Computed values

[RPBE on r²SCAN geometries] Mo3Al (Pm-3n), In migration by the vacancy mechanism, on Mo's site, paired with a vacancy of Mo (remark: not checked against measurements): Eb(solute–vacancy), with Eb > 0 for attraction = 1.57 eV
[r²SCAN] ScAl (Pm-3m), Nb migration by the vacancy mechanism, on Al's site, paired with a vacancy of Al (remark: not checked against measurements): Eb(solute–vacancy), with Eb > 0 for attraction = -0.15 eV
[optB86b-vdW on r²SCAN geometries] Ti2AlN (P63/mmc), Nb migration by the vacancy mechanism, on Al's site, paired with a vacancy of Al (remark: not checked against measurements): Eb(solute–vacancy), with Eb > 0 for attraction = 0.01 eV
[PBEsol on r²SCAN geometries] Ni2Al3 (P-3m1, no. 164), vacancy-assisted Cd migration, on Al's site, paired with a vacancy of Al (remark: not checked against measurements; the host rearranges differently round the pair and the lone vacancy; in the lowest pair an atom of Ni has filled the Al vacancy and left its own site empty): Eb(solute–vacancy), with Eb > 0 for attraction = 0.46 eV
[r²SCAN] Ru2Al3 (I4/mmm), Cu migration by the vacancy mechanism, on Ru's site, paired with a vacancy of Ru (remark: not checked against measurements): Eb(solute–vacancy), with Eb > 0 for attraction = 0.34 eV
[optB86b-vdW on r²SCAN geometries] Ti3SiC2 (P63/mmc, no. 194), vacancy-assisted Mn migration, on Si's site, paired with a vacancy of Si (remark: not checked against measurements): Eb(solute–vacancy), with Eb > 0 for attraction = -0.03 eV
[RPBE on r²SCAN geometries] RhAl (Pm-3m, no. 221), vacancy-assisted Na migration, on Rh's site, paired with a vacancy of Rh (remark: not checked against measurements): Eb(solute–vacancy), with Eb > 0 for attraction = 0.13 eV
[RPBE on r²SCAN geometries] RuTi (Pm-3m, no. 221), vacancy-assisted K migration, on Ru's site, paired with a vacancy of Ru (remark: not checked against measurements): Eb(solute–vacancy), with Eb > 0 for attraction = 0.51 eV
[r²SCAN] Nb4N3 (I4/mmm, no. 139), vacancy-assisted Ti migration, on Nb's site, paired with a vacancy of Nb (remark: not checked against measurements): Eb(solute–vacancy), with Eb > 0 for attraction = 0.01 eV
[RPBE on r²SCAN geometries] IrO2 (P42/mnm, no. 136), vacancy-assisted Zn migration, on Ir's site, paired with a vacancy of Ir (remark: not checked against measurements; a structure wasn't relaxed in its final electronic state): Eb(solute–vacancy), with Eb > 0 for attraction = 0.02 eV
[r²SCAN] TiSi2 (Cmcm), Cd migration by the vacancy mechanism, on Si's site, paired with a vacancy of Si, axes a < c < b (remark: not checked against measurements): Eb(solute–vacancy), with Eb > 0 for attraction = -0.12 eV
[r²SCAN] RuSi (Pm-3m), Ir migration by the vacancy mechanism, on Si's site, paired with a vacancy of Si (remark: not checked against measurements): Eb(solute–vacancy), with Eb > 0 for attraction = 0.09 eV
[optB86b-vdW on r²SCAN geometries] NbC (Fm-3m, no. 225), vacancy-assisted Be migration, on Nb's site, paired with a vacancy of Nb (remark: not checked against measurements): Eb(solute–vacancy), with Eb > 0 for attraction = -0.15 eV
[r²SCAN] OsAl (Pm-3m, no. 221), vacancy-assisted Ni migration, on Al's site, paired with a vacancy of Al (remark: not checked against measurements; in the lowest pair an atom of Os has filled the Al vacancy and left its own site empty): Eb(solute–vacancy), with Eb > 0 for attraction = 0.11 eV
[PBEsol on r²SCAN geometries] Ti2AlC (P63/mmc), Sn migration by the vacancy mechanism, on Al's site, paired with a vacancy of Al (remark: not checked against measurements): Eb(solute–vacancy), with Eb > 0 for attraction = 0.13 eV
[r²SCAN] TiAlN2 (I41/amd, no. 141), N-vacancy-assisted migration of N-site Fe, an ordered alloy (remark: not checked against measurements): Eb(solute–vacancy), with Eb > 0 for attraction = 1.23 eV
[PBEsol on r²SCAN geometries] Ni3Si (Pm-3m), Re migration by the vacancy mechanism, on Ni's site, paired with a vacancy of Ni (remark: not checked against measurements): Eb(solute–vacancy), with Eb > 0 for attraction = 0.18 eV
[r²SCAN] NiAl (Pm-3m, no. 221), vacancy-assisted Nb migration, on Ni's site, paired with a vacancy of Ni (remark: not checked against measurements): Eb(solute–vacancy), with Eb > 0 for attraction = 0.18 eV
[RPBE on r²SCAN geometries] PtAl2 (Fm-3m, no. 225), vacancy-assisted Li migration, on Al's site, paired with a vacancy of Al (remark: not checked against measurements): Eb(solute–vacancy), with Eb > 0 for attraction = 0.01 eV
[RPBE on r²SCAN geometries] TiSi (Pnma, no. 62), vacancy-assisted W migration, on Ti's site, paired with a vacancy of Ti, axes b < c < a (remark: not checked against measurements): Eb(solute–vacancy), with Eb > 0 for attraction = 0.26 eV
[r²SCAN] RuAl (Pm-3m, no. 221), vacancy-assisted Cr migration, on Al's site, paired with a vacancy of Al (remark: not checked against measurements; the vacancy wasn't relaxed in its final electronic state; in the lowest pair an atom of Ru has filled the Al vacancy and left its own site empty): Eb(solute–vacancy), with Eb > 0 for attraction = 0.05 eV
[optB86b-vdW on r²SCAN geometries] ZrB2 (P6/mmm, no. 191), vacancy-assisted Nb migration, on Zr's site, paired with a vacancy of Zr (remark: not checked against measurements; may not be converged with the cell's size): Eb(solute–vacancy), with Eb > 0 for attraction = 0.34 eV
[optB86b-vdW on r²SCAN geometries] AuAl2 (Fm-3m, no. 225), vacancy-assisted Ag migration, on Al's site, paired with a vacancy of Al (remark: not checked against measurements): Eb(solute–vacancy), with Eb > 0 for attraction = 0.09 eV
[RPBE on r²SCAN geometries] Nb2N (P-31m, no. 162), vacancy-assisted Mn migration, on Nb's site, paired with a vacancy of Nb (remark: not checked against measurements): Eb(solute–vacancy), with Eb > 0 for attraction = 0.22 eV
[optB86b-vdW on r²SCAN geometries] ZrSi2 (Cmcm, no. 63), vacancy-assisted Li migration, on Si's site, paired with a vacancy of Si, axes c < a < b (remark: not checked against measurements): Eb(solute–vacancy), with Eb > 0 for attraction = -0.19 eV
[optB86b-vdW on r²SCAN geometries] Mo3Si (Pm-3n, no. 223), vacancy-assisted Ru migration, on Mo's site, paired with a vacancy of Mo (remark: not checked against measurements): Eb(solute–vacancy), with Eb > 0 for attraction = 0.44 eV
[optB86b-vdW on r²SCAN geometries] MoN (Pnma, no. 62), vacancy-assisted Fe migration, on Mo's site, paired with a vacancy of Mo, axes b < c < a (remark: not checked against measurements; the perfect host can distort, which makes this less sure): Eb(solute–vacancy), with Eb > 0 for attraction = -0.05 eV
[PBEsol on r²SCAN geometries] CoSi2 (Fm-3m, no. 225), vacancy-assisted Sc migration, starting from Sc on Co's site and a vacancy of Co, whose lowest pair has Sc moved to Si's site (remark: not checked against measurements; the host rearranges differently round the pair and the lone vacancy): Eb(solute–vacancy), with Eb > 0 for attraction = 1.48 eV
[r²SCAN] HfB2 (P6/mmm, no. 191), vacancy-assisted Bi migration, on Hf's site, paired with a vacancy of Hf (remark: not checked against measurements; may not be converged with the cell's size): Eb(solute–vacancy), with Eb > 0 for attraction = 0.51 eV
[optB86b-vdW on r²SCAN geometries] MoP (P-6m2), Sn migration by the vacancy mechanism, on Mo's site, paired with a vacancy of Mo (remark: not checked against measurements; a structure wasn't relaxed in its final electronic state): Eb(solute–vacancy), with Eb > 0 for attraction = 0.50 eV
[r²SCAN] VN (P-6m2), Re migration by the vacancy mechanism, on V's site, paired with a vacancy of V (remark: not checked against measurements): Eb(solute–vacancy), with Eb > 0 for attraction = 0.54 eV
[optB86b-vdW on r²SCAN geometries] ZrC (Fm-3m, no. 225), vacancy-assisted Mn migration, on C's site, paired with a vacancy of C (remark: not checked against measurements): Eb(solute–vacancy), with Eb > 0 for attraction = 0.42 eV